Relaxed structures from a DFT study of Si on Al's site at the Al core of the 30° Shockley partial in AlAs (F-43m)

They can include metastable forms and reference structures, such as a clean host or a free molecule. Learned potentials proposed many of the starting structures, and made any amorphous part.

The defect in the dipole's cell (Al287As288Si, net moment 1 μB), relaxed in r2SCAN:
576
Lattice="21.4726 -19.6914 0.9582 20.3661 19.6914 -0.876 0 0 16.0645" pbc="T T T"
As 12.512 9.418 -0.379
Al 14.847 10.233 -0.259
Al 28.772 10.237 -0.308
As 17.216 6.142 -0.208
As 24.186 6.135 -0.176
Al 19.54 6.952 -0.174
Al 26.494 6.953 -0.228
As 19.514 9.41 -0.186
As 26.467 9.405 -0.231
Al 21.835 10.226 -0.179
As 14.871 12.702 -0.234
Al 17.208 13.51 -0.153
Al 24.152 13.502 -0.17
Al 24.252 3.68 -0.12
As 21.836 12.684 -0.141
As 17.266 15.972 -0.061
As 24.172 15.959 -0.091
Al 15.237 0.411 0.026
Al 22.075 0.401 0.024
Al 19.601 16.806 -0.037
As 12.991 -0.466 0.097
Al 26.914 -2.859 0.222
Al 13.018 -2.928 0.271
As 29.344 -6.948 0.381
As 31.701 -3.596 0.372
Al 10.75 -6.31 0.466
Al 31.672 -6.088 0.471
As 10.781 -3.9 0.47
As 8.406 -7.016 0.6
Al 6.109 -2.901 0.725
Al 34.053 -2.82 0.834
As 6.146 -0.43 0.884
Al 3.906 0.441 0.973
As 41.238 -0.42 1.068
Al 38.944 0.414 1.13
As 34.207 -0.379 1.249
As 4.233 2.886 1.216
Al 6.6 3.678 1.287
As 6.653 6.144 1.378
Al 34.544 3.761 1.493
As 34.589 6.204 1.522
As 32.242 3.013 1.645
Al 9 6.933 1.551
Al 11.345 10.263 1.606
As 11.441 2.816 1.658
As 13.706 6.138 1.704
Al 29.962 6.992 1.652
As 29.946 9.437 1.673
As 9.598 -0.619 1.766
Al 13.763 3.675 1.778
Al 27.719 3.686 1.834
As 20.709 6.136 1.841
As 27.666 6.142 1.768
Al 16.036 6.956 1.786
Al 23.024 6.952 1.833
As 16.02 9.419 1.763
As 22.995 9.408 1.824
Al 18.349 10.231 1.819
Al 25.31 10.223 1.786
As 25.304 12.677 1.82
As 30.089 -0.431 1.916
As 18.462 2.863 1.886
As 25.422 2.858 1.889
Al 20.776 3.679 1.9
As 18.362 12.692 1.857
Al 20.687 13.511 1.876
Al 23.056 16.805 1.943
As 23.269 -0.42 2.031
Al 11.794 0.396 2.029
Al 18.621 0.409 2.043
Al 25.575 0.404 1.995
As 20.733 15.971 1.963
As 16.327 -0.418 2.079
As 18.749 -16.816 2.215
Al 21.069 -15.984 2.177
Al 21.143 -6.147 2.249
As 21.085 -3.69 2.178
Al 16.445 -2.875 2.201
Al 23.401 -2.875 2.18
As 21.14 -13.524 2.251
Al 16.532 -12.684 2.314
Al 23.466 -12.706 2.26
As 16.535 -10.232 2.336
As 23.491 -10.244 2.284
Al 18.849 -9.418 2.288
Al 25.82 -9.432 2.328
As 18.827 -6.962 2.268
As 25.813 -6.97 2.296
Al 14.189 -6.171 2.344
As 14.152 -3.716 2.293
As 28.1 -3.69 2.269
Al 30.42 -2.836 2.306
Al 32.214 0.666 2.321
Al 28.14 -6.151 2.366
Al 9.576 -3.022 2.403
As 30.495 -10.277 2.465
Al 11.902 -9.463 2.461
As 11.893 -7.024 2.486
As 32.839 -6.945 2.511
Al 7.248 -6.202 2.623
Al 35.183 -6.161 2.729
As 7.259 -3.754 2.683
As 35.239 -3.698 2.822
Al 7.501 0.399 2.777
Al 37.593 -2.886 2.917
As 2.807 -0.421 2.976
Al 0.523 0.421 3.035
As 37.807 -0.431 3.128
Al 35.514 0.377 3.24
As 7.823 2.819 3.278
As 35.662 2.857 3.455
Al 33.434 7.005 3.549
Al 10.196 3.591 3.606
As 10.181 6.079 3.584
As 12.513 9.419 3.637
Al 31.14 3.827 3.684
As 31.106 6.256 3.665
Al 12.51 6.939 3.69
Al 28.786 10.241 3.7
As 14.952 2.859 3.824
As 28.889 2.858 3.825
As 17.214 6.139 3.808
As 24.195 6.136 3.837
Al 19.538 6.952 3.842
Al 26.504 6.962 3.783
As 19.516 9.412 3.828
As 26.475 9.415 3.782
Al 14.847 10.234 3.762
Al 21.838 10.231 3.836
As 14.868 12.702 3.792
Al 24.167 13.514 3.844
As 21.95 2.858 3.916
Al 17.277 3.679 3.875
Al 24.255 3.679 3.892
As 21.848 12.691 3.872
Al 17.203 13.511 3.869
As 24.215 15.976 3.918
As 26.692 -0.423 4.041
Al 22.1 0.404 4.03
Al 28.989 0.383 3.961
As 17.256 15.973 3.968
Al 19.59 16.804 3.987
As 12.807 -0.434 4.128
As 19.801 -0.416 4.051
Al 15.115 0.407 4.052
As 22.214 -16.81 4.177
Al 17.599 -15.99 4.24
Al 24.551 -15.984 4.189
As 17.609 -3.693 4.212
As 24.576 -3.697 4.211
Al 19.914 -2.872 4.177
Al 26.896 -2.871 4.244
As 17.67 -13.527 4.306
As 24.625 -13.523 4.269
Al 19.986 -12.704 4.268
Al 26.963 -12.715 4.336
As 20.003 -10.243 4.293
As 26.996 -10.246 4.348
Al 22.324 -9.426 4.289
As 15.356 -6.971 4.344
As 22.308 -6.967 4.267
Al 24.632 -6.156 4.29
Al 17.663 -6.148 4.277
Al 12.965 -2.89 4.283
As 13.071 -10.248 4.449
Al 15.378 -9.422 4.355
As 29.345 -6.95 4.396
As 31.705 -3.59 4.379
Al 29.331 -9.43 4.451
Al 10.707 -6.168 4.478
Al 31.673 -6.083 4.486
As 10.67 -3.701 4.479
As 8.404 -7.001 4.613
Al 6.173 -2.888 4.736
Al 34.08 -2.853 4.834
As 6.379 -0.423 4.832
Al 4.062 0.413 4.945
Al 32.276 0.667 4.907
As 41.202 -0.422 5.109
Al 38.91 0.414 5.18
As 4.261 2.871 5.22
As 34.409 -0.444 5.28
Al 6.621 3.661 5.287
As 6.664 6.133 5.381
Al 34.566 3.761 5.483
As 34.596 6.205 5.535
Al 9.006 6.927 5.563
Al 11.345 10.263 5.622
As 11.414 2.807 5.685
As 32.28 2.998 5.663
As 13.701 6.129 5.723
Al 29.952 7.017 5.693
As 29.941 9.458 5.703
Al 13.744 3.661 5.801
Al 27.711 3.691 5.815
As 27.661 6.149 5.785
Al 16.032 6.949 5.802
Al 23.026 6.951 5.844
As 16.021 9.413 5.779
As 22.996 9.407 5.838
Al 18.35 10.227 5.834
Al 25.31 10.223 5.8
As 25.302 12.675 5.838
As 18.462 2.863 5.901
As 25.414 2.859 5.905
Al 20.776 3.678 5.914
As 20.71 6.135 5.855
As 18.369 12.688 5.87
Al 20.694 13.511 5.889
Al 23.074 16.811 5.947
As 30.271 -0.367 5.962
Al 18.617 0.408 6.035
Al 25.534 0.403 6.032
As 20.749 15.972 5.971
As 16.322 -0.417 6.056
As 23.239 -0.424 6.065
Al 11.646 0.382 6.147
As 18.74 -16.816 6.233
Al 21.063 -15.985 6.195
As 21.077 -3.692 6.2
Al 16.431 -2.872 6.206
Al 23.391 -2.877 6.199
As 21.14 -13.524 6.268
Al 16.536 -12.681 6.328
Al 23.465 -12.702 6.277
As 23.493 -10.24 6.3
Al 18.848 -9.417 6.306
Al 25.823 -9.428 6.345
As 18.823 -6.961 6.29
As 25.82 -6.963 6.312
Al 21.138 -6.148 6.269
As 14.134 -3.705 6.287
As 28.121 -3.672 6.28
Al 30.444 -2.8 6.312
As 16.535 -10.229 6.356
Al 14.182 -6.158 6.35
Al 28.149 -6.139 6.379
As 30.497 -10.282 6.48
Al 11.896 -9.443 6.457
As 11.882 -7 6.456
As 32.836 -6.946 6.528
Al 7.245 -6.2 6.645
Al 9.554 -2.969 6.577
As 7.248 -3.759 6.726
Al 35.178 -6.16 6.756
As 35.223 -3.694 6.863
Al 37.577 -2.88 6.945
As 9.59 -0.589 6.945
As 2.864 -0.415 6.937
Al 7.425 0.411 6.949
Al 0.57 0.418 7.017
As 37.748 -0.419 7.19
Al 35.453 0.443 7.32
As 7.787 2.846 7.313
As 35.661 2.897 7.48
Al 10.171 3.589 7.629
As 10.176 6.078 7.605
Al 33.429 7.01 7.556
Al 31.118 3.754 7.673
As 31.118 6.202 7.677
Al 12.506 6.937 7.706
As 12.514 9.417 7.652
Al 28.772 10.249 7.722
As 14.961 2.857 7.839
As 28.852 2.887 7.833
As 17.216 6.142 7.824
Al 26.495 6.956 7.798
As 19.516 9.411 7.845
As 26.468 9.41 7.799
Al 14.849 10.229 7.778
As 14.877 12.696 7.805
Al 29.031 0.443 7.912
As 21.944 2.857 7.935
Al 17.277 3.683 7.89
Al 24.25 3.68 7.907
As 24.186 6.135 7.855
Al 19.54 6.953 7.857
Al 21.837 10.228 7.851
As 21.843 12.687 7.889
Al 17.212 13.507 7.881
Al 24.159 13.51 7.86
As 24.192 15.968 7.938
As 26.737 -0.414 8.035
As 17.276 15.969 7.972
Al 19.612 16.804 7.997
As 12.931 -0.438 8.124
As 19.762 -0.415 8.073
Al 15.19 0.405 8.066
Al 22.067 0.401 8.055
As 22.228 -16.812 8.184
Al 24.565 -15.989 8.192
As 17.589 -3.688 8.228
As 24.583 -3.692 8.224
Al 19.898 -2.87 8.194
Al 26.903 -2.866 8.249
Al 17.61 -15.984 8.261
As 17.673 -13.523 8.322
As 24.631 -13.526 8.278
Al 19.99 -12.702 8.285
Al 26.97 -12.725 8.343
As 20.007 -10.242 8.309
Al 22.327 -9.425 8.305
As 22.313 -6.966 8.281
Al 24.636 -6.152 8.304
Al 17.65 -6.144 8.294
Al 12.979 -2.895 8.303
As 26.997 -10.254 8.361
Al 15.366 -9.417 8.37
As 15.339 -6.963 8.36
As 29.341 -6.955 8.412
As 31.686 -3.6 8.399
As 13.053 -10.231 8.461
Al 29.331 -9.435 8.464
Al 10.74 -6.255 8.502
Al 31.668 -6.09 8.503
As 10.739 -3.845 8.511
As 8.406 -7.005 8.632
Al 6.134 -2.875 8.757
Al 34.037 -2.832 8.864
As 6.209 -0.41 8.917
Al 3.955 0.429 8.993
As 41.263 -0.423 9.109
Al 38.969 0.411 9.172
As 4.239 2.882 9.245
As 34.193 -0.378 9.295
Al 6.604 3.673 9.313
As 6.656 6.142 9.408
Al 34.557 3.761 9.512
As 34.589 6.203 9.546
Al 9.003 6.927 9.581
Al 11.347 10.258 9.637
As 11.429 2.809 9.695
As 32.245 3.02 9.691
As 13.704 6.134 9.737
Al 29.952 7.013 9.688
As 29.941 9.455 9.711
Al 13.748 3.668 9.811
Al 27.706 3.698 9.848
As 27.66 6.152 9.801
Al 16.034 6.951 9.818
As 16.022 9.414 9.797
Al 25.307 10.224 9.816
As 18.455 2.862 9.919
As 25.413 2.861 9.922
Al 20.77 3.677 9.931
As 20.706 6.134 9.873
Al 23.021 6.951 9.862
As 22.993 9.407 9.855
Al 18.351 10.227 9.851
As 18.368 12.689 9.889
As 25.301 12.676 9.853
Al 20.693 13.51 9.907
As 9.536 -0.599 10.031
As 30.082 -0.43 9.968
Al 25.556 0.406 10.028
As 20.745 15.97 9.996
Al 23.069 16.807 9.971
As 16.3 -0.414 10.118
As 23.257 -0.422 10.066
Al 11.713 0.377 10.091
Al 18.6 0.408 10.076
As 18.762 -16.818 10.244
Al 21.081 -15.987 10.207
As 21.081 -3.691 10.209
Al 16.426 -2.87 10.235
Al 23.396 -2.876 10.212
As 21.145 -13.526 10.282
Al 16.534 -12.684 10.341
Al 23.471 -12.708 10.29
As 23.493 -10.246 10.315
Al 18.848 -9.418 10.318
As 18.825 -6.962 10.298
As 25.813 -6.971 10.327
Al 21.141 -6.148 10.281
As 14.128 -3.698 10.324
As 28.094 -3.692 10.298
Al 30.414 -2.845 10.334
Al 32.195 0.674 10.327
As 16.534 -10.232 10.364
Al 25.821 -9.435 10.358
Al 14.177 -6.153 10.378
Al 28.14 -6.154 10.394
As 30.496 -10.28 10.498
Al 11.895 -9.441 10.494
As 11.879 -6.998 10.523
As 32.842 -6.949 10.54
Al 9.556 -2.961 10.487
Al 7.244 -6.197 10.655
As 7.253 -3.756 10.724
Al 35.184 -6.162 10.762
As 35.239 -3.692 10.853
Al 37.599 -2.896 10.947
Al 7.516 0.398 10.894
As 2.843 -0.419 11.007
Al 0.554 0.418 11.068
As 37.808 -0.439 11.167
Al 35.528 0.388 11.252
As 7.8 2.835 11.324
As 35.684 2.859 11.472
Al 10.174 3.582 11.633
As 10.179 6.073 11.621
Al 33.437 7.003 11.571
Al 31.111 3.847 11.69
As 31.104 6.266 11.701
Al 12.507 6.934 11.722
As 12.513 9.415 11.67
Al 28.78 10.247 11.736
As 17.21 6.133 11.841
Al 26.496 6.966 11.814
As 26.471 9.418 11.815
Al 14.846 10.231 11.794
As 14.87 12.701 11.822
As 14.943 2.852 11.857
As 21.945 2.858 11.948
As 28.869 2.877 11.851
Al 17.269 3.674 11.909
Al 24.247 3.682 11.922
As 24.189 6.138 11.869
Al 19.535 6.948 11.875
As 19.515 9.408 11.862
Al 21.836 10.227 11.868
As 21.846 12.687 11.906
Al 17.207 13.507 11.9
Al 24.165 13.511 11.876
Al 28.955 0.41 11.969
As 17.262 15.968 11.998
As 24.21 15.973 11.957
Al 19.596 16.803 12.015
As 19.795 -0.419 12.078
As 26.679 -0.423 12.077
Al 15.092 0.401 12.106
Al 22.091 0.404 12.062
As 22.222 -16.811 12.21
Al 24.557 -15.985 12.216
As 17.607 -3.696 12.237
As 24.579 -3.696 12.243
Al 19.911 -2.874 12.207
As 12.774 -0.43 12.205
Al 17.623 -15.986 12.266
As 17.672 -13.526 12.334
As 24.629 -13.523 12.301
Al 19.991 -12.703 12.298
As 20.005 -10.243 12.323
Al 22.326 -9.426 12.32
As 22.31 -6.966 12.297
Al 17.662 -6.15 12.307
Al 24.634 -6.155 12.322
Al 12.956 -2.882 12.331
Al 26.898 -2.871 12.274
Al 26.965 -12.712 12.364
As 26.997 -10.243 12.379
Al 15.377 -9.424 12.383
As 15.355 -6.973 12.368
As 29.345 -6.948 12.427
As 31.702 -3.604 12.401
As 13.071 -10.251 12.472
Al 29.332 -9.43 12.482
Al 10.702 -6.16 12.531
Al 31.677 -6.1 12.516
As 8.4 -6.998 12.648
As 10.659 -3.693 12.551
Al 6.167 -2.897 12.77
Al 34.057 -2.858 12.852
As 6.363 -0.431 12.914
Si 32.257 0.689 12.883
Al 4.055 0.416 13.005
As 41.208 -0.423 13.133
Al 38.919 0.419 13.208
As 34.325 -0.393 13.298
As 4.255 2.875 13.258
Al 6.609 3.681 13.318
As 6.659 6.146 13.419
Al 34.595 3.74 13.499
As 32.282 2.949 13.646
As 34.584 6.184 13.56
Al 9.004 6.932 13.593
As 11.39 2.782 13.729
Al 29.945 7.019 13.726
As 29.939 9.456 13.734
Al 11.347 10.262 13.654
Al 13.733 3.646 13.834
Al 27.697 3.7 13.849
As 13.692 6.116 13.756
As 27.654 6.154 13.816
Al 16.026 6.941 13.834
As 16.017 9.407 13.811
Al 25.307 10.219 13.835
As 30.319 -0.336 13.931
As 18.464 2.862 13.932
As 25.406 2.862 13.936
Al 20.777 3.678 13.947
As 20.708 6.134 13.888
Al 23.023 6.95 13.879
As 22.992 9.405 13.872
Al 18.347 10.222 13.867
As 18.366 12.684 13.903
As 25.296 12.67 13.873
Al 20.691 13.507 13.921
As 20.741 15.968 14.005
Al 23.062 16.808 13.98
As 16.341 -0.424 14.082
As 23.236 -0.425 14.094
Al 18.63 0.408 14.066
Al 25.525 0.408 14.068
Al 21.071 -15.982 14.226
As 21.08 -3.694 14.229
Al 16.443 -2.879 14.238
Al 23.393 -2.878 14.232
As 18.747 -16.813 14.267
As 21.142 -13.521 14.3
Al 23.468 -12.697 14.308
As 23.498 -10.234 14.332
Al 18.847 -9.423 14.336
As 18.824 -6.967 14.318
As 25.831 -6.95 14.344
Al 21.139 -6.151 14.299
As 14.149 -3.72 14.312
As 28.143 -3.642 14.312
Al 30.486 -2.805 14.348
Al 11.65 0.373 14.269
Al 16.532 -12.694 14.357
As 16.531 -10.24 14.383
Al 25.828 -9.419 14.377
Al 14.191 -6.173 14.381
Al 28.163 -6.122 14.411
As 30.497 -10.277 14.513
Al 11.9 -9.462 14.486
As 11.893 -7.024 14.483
As 32.839 -6.945 14.561
Al 7.241 -6.216 14.679
Al 9.543 -3.017 14.662
Al 35.178 -6.149 14.778
As 7.233 -3.773 14.766
As 35.22 -3.674 14.879
Al 37.58 -2.879 14.969
As 2.84 -0.416 14.978
Al 7.354 0.43 15.018
Al 0.553 0.421 15.051
As 37.723 -0.415 15.193
As 9.535 -0.611 15.283
As 7.775 2.855 15.347
Al 35.433 0.462 15.367
As 35.657 2.908 15.517
As 10.172 6.084 15.638
Al 33.434 6.995 15.591
Al 10.165 3.6 15.664
Al 31.118 3.725 15.711
As 31.125 6.178 15.685
Al 12.505 6.938 15.738
As 14.966 2.856 15.869
As 28.847 2.889 15.857
Al 17.283 3.685 15.921
As 26.757 -0.408 16.047
Al 29.057 0.455 15.951
As 21.947 2.857 15.967
As 19.774 -0.417 16.104
As 22.222 -16.81 16.221
Al 24.558 -15.983 16.227
Al 19.906 -2.872 16.225
Al 17.612 -15.979 16.293
As 24.628 -13.521 16.312
Al 19.989 -12.7 16.316
As 20.007 -10.24 16.341
Al 22.328 -9.423 16.337
As 22.316 -6.962 16.313
Al 17.657 -6.151 16.325
Al 24.64 -6.147 16.337
As 17.6 -3.695 16.258
As 24.592 -3.687 16.255
As 17.67 -13.52 16.355
Al 26.966 -12.717 16.379
As 26.997 -10.247 16.396
Al 15.369 -9.429 16.401
As 15.347 -6.975 16.389
As 13.057 -10.249 16.489
Al 29.331 -9.429 16.496
